* CeMn3B2 in P6/mmm: DFT (PBEsol) magnetization M 0.65 Bohr magnetons per atom
* rhombohedral strontium nitride iodide in R-3m, No. 166: r2SCAN meta-GGA effective mass of electrons 0.51 m_e